Calculations on TiTa4Cr5 (P4/mmm, #123) with PBEsol+SOC yield a D(E) averaged from about 0.2 eV below to about 0.2 eV above E_F of 1.225 states/eV per atom.
Calculations on CaIn2Sb (P4/mmm) with PBEsol yield a D(E) averaged from about 0.2 eV below to about 0.2 eV above E_F of 0.440 states/eV per atom, a G_VRH of 14.07 GPa, a Hill-averaged Young's modulus of 38.04 GPa, a second-order elastic constant C11 of 62.58 GPa, a second-order elastic constant C12 of 43.38 GPa and a second-order elastic constant C13 of 30.33 GPa.
With r2SCAN, we obtain for Ba2FePtO6 (Fm-3m, #225) ((110) in-plane biaxial strain of +1.6%) a D(E) averaged from about 0.2 eV below to about 0.2 eV above E_F of 0.342 states/eV per atom, an electron spin polarization in an energy window around E_F of -93.15 %, a max. atomic spin moment m_s of 3.963 μ_B, a strain energy E_s of 5.672 meV per atom and a mean in-plane stress (negative in compression) of 4.513 GPa.
With PBEsol, we obtain for Ru4Au5 (I4/mmm) a D(E) averaged from about 0.2 eV below to about 0.2 eV above E_F of 1.061 states/eV per atom, a G_VRH of 77.23 GPa, a Hill-averaged Young's modulus of 207.6 GPa, a second-order elastic constant C11 of 298.5 GPa, a second-order elastic constant C12 of 159.5 GPa and a second-order elastic constant C13 of 188.2 GPa.
Calculations on titanium monosilicide (TiSi) (Cmmm, #65) (+0.5% [001] uniaxial strain) with SG4 yield a D(E) averaged from about 0.2 eV below to about 0.2 eV above E_F of 0.536 states/eV per atom, an average v_F of 4.361 10⁵ m/s, a strain energy E_s of 0.195 meV per atom and a uniaxial tensile stress (negative in compression) of 0.934 GPa.
Calculations on LaZnSi2 (P2_1/m, #11) (+1.5% [100] uniaxial strain) with BEEF-vdW yield a D(E) averaged from about 0.2 eV below to about 0.2 eV above E_F of 0.372 states/eV per atom, a strain energy E_s of 0.928 meV per atom and a uniaxial tensile stress (negative in compression) of 1.016 GPa.
With LDA, we obtain for Co3PtAl4 (Pmmm) a D(E) averaged from about 0.2 eV below to about 0.2 eV above E_F of 0.453 states/eV per atom.
With r²SCAN-L, we obtain for Ga3SbN2As2 (Pm) a D(E) averaged from about 0.2 eV below to about 0.2 eV above E_F of 0.024 states/eV per atom.
With r2SCAN, we obtain for ThCuSbO (P4/nmm, #129) a D(E) averaged from about 0.2 eV below to about 0.2 eV above E_F of 0.046 states/eV per atom.
Calculations on Rb3CrTe4 (I-43m, #217) ((001) in-plane biaxial strain of -0.5%) with PBEsol yield a D(E) averaged from about 0.2 eV below to about 0.2 eV above E_F of 0.519 states/eV per atom, an electron spin polarization in an energy window around E_F of 99.80 %, a max. atomic spin moment m_s of 1.409 μ_B, a strain energy E_s of 0.184 meV per atom and a mean in-plane stress (negative in compression) of -0.146 GPa.
Calculations on Cu3In2Sn3 (R-3m, #166) (in the Ag3In2Sn3 lattice) with HISS (remark: doubtful: it relaxed to a cell whose proportions differ from the given one's by over 8%) yield a D(E) averaged from about 0.2 eV below to about 0.2 eV above E_F of 0.295 states/eV per atom.
Calculations on BaCa2Sn (Cmcm, #63) ((001) in-plane biaxial strain of +1.6%) with BEEF-vdW yield a D(E) averaged from about 0.2 eV below to about 0.2 eV above E_F of 0.458 states/eV per atom.